beta-beryllium hydroxide / r2SCAN (remark: signs depend on the cell's orientation) / piezoelectric coefficient d14: 6.5 pC/N / piezoelectric coefficient d25: 4.2 pC/N / piezoelectric coefficient d36: 13.2 pC/N
NbO(PO4) (space group P4/n), at 300 K / r2SCAN / κ_ph ∥ a: 12 W/(m K) / b-direction phonon thermal conductivity k_ph: 12 W/(m K) / κ_lat (c axis): 6.4 W/(m K)
PbZrF6 (space group Cmme) / r2SCAN (remark: has imaginary modes; without LO-TO splitting) / highest-frequency Γ mode without LO–TO splitting: 558 1/cm
indium(I) iodide (InI) (space group Cmcm), p-type transport / HSE06 with spin–orbit coupling / highest power factor normalised by the relaxation time at 300 K with a Seebeck coefficient of magnitude no less than 100 microvolts per K: 7.0 ×10¹⁰ W/(m K² s)